Calculated properties

a-InGaZnO4 at a low density of 5.53 g/cm³, O atom (bonded to 1 In and 2 Ga; 3.02 Å from the defect) at an O vacancy (charge +2; the missing O was bonded to 2 In, 1 Ga and 1 Zn; nearest metals Zn at 2.2 Å, In at 2.5 Å, In at 2.6 Å, Ga at 3.0 Å and Ga at 3.3 Å) by r2SCAN meta-GGA (remark: such values missed their lab check; a learned potential made the glass; includes a lasting rearrangement of the glass) => nuclear quadrupole coupling constant C_Q of ¹⁷O 5.76 MHz, asymmetry parameter of the nuclear quadrupole interaction 0.27